First-principles data

[WC] MnHfH6 (R-3m) (remark: doubtful: it includes the strain energy of another functional's geometry): enthalpy of formation = -0.2 eV atom⁻¹
[DFT-LDA] Sn4Pb2SiC (No. 82) (remark: doubtful: it includes the strain energy of another functional's geometry): enthalpy of formation = 0.4 eV atom⁻¹
[GGA-PBEsol] Sr2Al3 (No. 43): enthalpy of formation = -0.2 eV atom⁻¹
[r2SCAN+SOC] GaRhF6 (No. 148): enthalpy of formation = -2.3 eV atom⁻¹
[r2SCAN+SOC] TiCu2Ga (No. 225): enthalpy of formation = -0.3 eV atom⁻¹
[GGA-PBEsol] Ca2MnO3 (No. 71): enthalpy of formation = -2.5 eV atom⁻¹
[r²SCAN] B4As3P (No. 8): enthalpy of formation = -0.2 eV atom⁻¹
[r²SCAN] Zr4CO3 (Pm-3m): enthalpy of formation = -2.2 eV atom⁻¹
[r²SCAN] Y2HfNbSi2 (No. 115): enthalpy of formation = -0.7 eV atom⁻¹
[DFT-LDA] IrPTe (P213): enthalpy of formation = -0.6 eV atom⁻¹
[r²SCAN] Ga7As5Sb2 (No. 119): enthalpy of formation = -0.4 eV atom⁻¹
[SOGGA] Ca3Zn5O8 (P3m1): enthalpy of formation = -1.9 eV atom⁻¹